We ran HSE06 on r²SCAN geometries on an In atom (neighbours O at 2.12, 2.18, 2.21, 2.25, 2.33 and 2.48 Å; nearest metal Zn at 3.14 Å; 4.6 Å from the defect) at an O vacancy (charge +1; the missing O was bonded to 3 In and 1 Zn; nearest metals In at 2.1 Å, In at 2.3 Å, In at 2.4 Å, Zn at 2.4 Å and Zn at 3.0 Å) in InGaZnO4 in the amorphous state (remark: not checked against measurements; a learned potential made the glass; it may ionize in a larger cell; this method's Ga and In couplings were 30 to 70% too small in two measured radicals; the isotropic part lacks core polarization; this form is never the stable one in HSE06) and found that its isotropic ¹¹⁵In hyperfine coupling is 265 MHz, its principal ¹¹⁵In hyperfine value (smallest in size) is 260 MHz, its principal ¹¹⁵In hyperfine value (middle in size) is 261 MHz and its principal ¹¹⁵In hyperfine value (largest in size) is 274 MHz.
We ran r²SCAN-D4//PBE0-D3(BJ) on the gas-phase reaction Ir(C5Me5)(C2H4)2 → Ir(C5Me5)(C2H4) + C2H4 (remark: not checked against measurements) and found that its bond dissociation enthalpy at 298 K is 198.1 kJ/mol.